Fr4IrO4 [C2/m]
functional: PBEsol
remark: not the ground state
largest spin moment on one atom: 1.263 μB